DFT results

Within r2SCAN, In₃Ca₄Si in Pmm2 is found to have a reflectivity at 450 nm of 44 %, a reflectivity at 550 nm of 53 %, a reflectivity at 633 nm of 53 % and a reflectivity at 650 nm of 54 %. Rb3V2Cl9 in P63/mmc was studied in HSE06, where its largest absolute integrated magnetization in any V atomic sphere equals 1.71 Bohr magnetons. Within r²SCAN shifted to the HSE06 gap, CdBe2F6 in C2/c is found to have a photon energy hν at the 1 per micron onset of direct absorption of 7.71 eV, a calculated absorption onset energy minus bandgap of 0.37 eV, a photon energy hν at the 10 per micron onset of direct absorption of 8.49 eV, an α at 589 nm (direct transitions only) of 0.00 per μm and an ideal solar cell efficiency for a 0.5 μm thick absorber with direct absorption only of 0.0 %. CoSc₆As₂ in P-62m was studied in r2SCAN, where its average net Bader charge per Sc atom equals 1.28 e, its average net Bader charge per Co atom equals -3.33 e and its average net Bader charge per As atom equals -2.18 e. Ba₂MnO₆H₆ in P2₁/c was studied in r²SCAN+U, where its occupation n_5p per Ba atom equals 5.9, its DOS-weighted average of E − E_VBM over occupied Ba 5p states equals -11.98 eV, its occupation n_3d per Mn atom equals 5.2, its DOS-weighted average of E − E_VBM over occupied Mn 3d states equals -2.52 eV, its occupation n_2p per O atom equals 5.2 and its DOS-weighted average of E − E_VBM over occupied O 2p states equals -3.88 eV. SnInPdMg in P3m1 was studied in r2SCAN, where its PDOS(EF) of palladium 4d orbitals per eV per atom of Pd equals 0.17, its PDOS(EF) of indium 5s orbitals per eV per atom of In equals 0.060, its PDOS(EF) of indium 5p orbitals per eV per atom of In equals 0.34, its PDOS(EF) of tin 5s orbitals per eV per atom of Sn equals 0.040 and its PDOS(EF) of tin 5p orbitals per eV per atom of Sn equals 0.53. NiZrHf₂ in P4/mmm was studied in r2SCAN, where its calculated Eg (with SOC) equals 0.00 eV. Au₂Mg₃Ba₂ in C2/m was studied in r2SCAN, where its atomic volume equals 28.8 Å^3/atom.